compound; case; theory; remark; adsorbate net charge from Bader charge analysis [e]; adsorption-induced work function shift Δφ [eV]; highest harmonic vibrational frequency of the adsorbate [1/cm]
atomic F adsorbed on Mo(110) precovered with 8.9 C per nm²; 1.12 nm² cell; rev-vdW-DF2; "the surface itself rearranges; the layer rearranges into a lower form than its reference; the layer has a lower arrangement that the search missed; may include a further rebuilding of the surface"; -0.61; 0.49; 586
C adatom on Ru(101̄5) already carrying 14.8 O atoms/nm²; periodic surface cell of 1.35 square nanometres; rev-vdW-DF2; "the surface itself rearranges; the layer rearranges into a higher form than its reference, and a lower one may exist; the search may have missed a lower arrangement of the layer"; -0.69; -0.33; 619